{"compound": "WPdP2", "space_group": "P6_3/mmc, hexagonal", "method": "r2SCAN", "enthalpy of formation [eV atom⁻¹]": -0.41}
{"compound": "In2AlAs2Bi", "space_group": "Imm2, orthorhombic", "method": "BEEF-vdW", "enthalpy of formation [eV atom⁻¹]": -0.12}
{"compound": "Ca3SbBr3", "space_group": "Pm-3m, cubic", "method": "r2SCAN", "enthalpy of formation [eV atom⁻¹]": -2.02}
{"compound": "V2ZrScP2", "space_group": "I4mm, tetragonal", "method": "r2SCAN", "enthalpy of formation [eV atom⁻¹]": -1.22}
{"compound": "Cu2RhMo", "space_group": "P4/mmm, tetragonal", "method": "r2SCAN", "enthalpy of formation [eV atom⁻¹]": 0.26}
{"compound": "In6Cu3Hf2La", "space_group": "C2/m, monoclinic", "method": "HSE06", "enthalpy of formation [eV atom⁻¹]": -0.18}
{"compound": "Sn2GeSi5", "space_group": "Pmm2", "method": "rev-vdW-DF2", "enthalpy of formation [eV atom⁻¹]": 0.10}
{"compound": "PdYAs", "space_group": "F-43m, cubic", "method": "TM", "enthalpy of formation [eV atom⁻¹]": -1.05}
{"compound": "PtTa5", "space_group": "C2/m, monoclinic", "method": "optB88-vdW", "enthalpy of formation [eV atom⁻¹]": -0.28}
{"compound": "CdPdRhSc", "space_group": "F-43m, cubic", "method": "PET-OMat-S (machine-learned potential)", "enthalpy of formation [eV atom⁻¹]": -0.67}
{"compound": "IrTaGe", "space_group": "P-6m2, hexagonal", "method": "HSE06", "enthalpy of formation [eV atom⁻¹]": -0.65}
{"compound": "BiGaCd2O6", "space_group": "R3, rhombohedral", "method": "MS1", "remark": "doubtful: it includes the strain energy of another functional's geometry", "enthalpy of formation [eV atom⁻¹]": -1.16}
{"compound": "SnCd2SeS3", "space_group": "Cm, monoclinic", "method": "r2SCAN", "enthalpy of formation [eV atom⁻¹]": -0.65}
{"compound": "CsRbSe", "space_group": "P4/nmm, tetragonal", "method": "PET-OMat-S (machine-learned potential)", "enthalpy of formation [eV atom⁻¹]": -0.98}
{"compound": "YSc2AlN4", "space_group": "R3m", "method": "PBEsol", "enthalpy of formation [eV atom⁻¹]": -1.75}
{"compound": "CdKRbO2", "space_group": "I4mm, tetragonal", "method": "PBEsol", "enthalpy of formation [eV atom⁻¹]": -1.11}
{"compound": "SnMoTi2", "space_group": "Ama2, orthorhombic", "method": "HSE06", "remark": "doubtful: it includes the strain energy of another functional's geometry", "enthalpy of formation [eV atom⁻¹]": -0.25}
{"compound": "AgMoFr2I6", "space_group": "Fm-3m, cubic", "method": "PBEsol", "enthalpy of formation [eV atom⁻¹]": -0.86}
{"compound": "MgCaPCl", "space_group": "R-3m, rhombohedral", "method": "r2SCAN+D3(BJ)", "enthalpy of formation [eV atom⁻¹]": -1.77}
{"compound": "Y2In3Ga3N8", "space_group": "P3m1", "method": "PET-OMAD-S (machine-learned potential)", "enthalpy of formation [eV atom⁻¹]": -0.53}
{"compound": "W2NbZrC2", "space_group": "Pm, monoclinic", "method": "PBEsol", "enthalpy of formation [eV atom⁻¹]": -0.39}
{"compound": "Sr2MnO3", "space_group": "Immm", "method": "r2SCAN+rVV10", "enthalpy of formation [eV atom⁻¹]": -2.74}
{"compound": "Ba2AgO2I", "space_group": "R-3m", "method": "PBEsol", "enthalpy of formation [eV atom⁻¹]": -1.96}
{"compound": "Mg3Pd2Ag3", "space_group": "P-62m", "method": "PBEsol", "enthalpy of formation [eV atom⁻¹]": -0.36}
{"compound": "In2B2NSb3", "space_group": "P3m1", "method": "r2SCAN", "enthalpy of formation [eV atom⁻¹]": 0.25}
{"compound": "SnSiO4", "space_group": "P2/c, monoclinic", "method": "rVV10", "remark": "doubtful: it includes the strain energy of another functional's geometry", "enthalpy of formation [eV atom⁻¹]": -2.19}
{"compound": "In2ZrY", "space_group": "Fm-3m, cubic", "method": "PBEsol", "enthalpy of formation [eV atom⁻¹]": -0.34}
{"compound": "InPt2Sc", "space_group": "I-4m2, tetragonal", "method": "BEEF-vdW", "enthalpy of formation [eV atom⁻¹]": -0.83}
{"compound": "HgPb3STe3", "space_group": "Pm, monoclinic", "method": "r2SCAN-L", "enthalpy of formation [eV atom⁻¹]": -0.35}
{"compound": "V2TiZrN2", "space_group": "Pm, monoclinic", "method": "r2SCAN-L", "remark": "doubtful: it includes the strain energy of another functional's geometry", "enthalpy of formation [eV atom⁻¹]": -1.11}
{"compound": "Sc3C", "space_group": "R-3m, rhombohedral", "method": "PBEsol", "enthalpy of formation [eV atom⁻¹]": -0.30}
{"compound": "Al2Ag6Ca3Sr", "space_group": "R3m, rhombohedral", "method": "r2SCAN", "enthalpy of formation [eV atom⁻¹]": -0.28}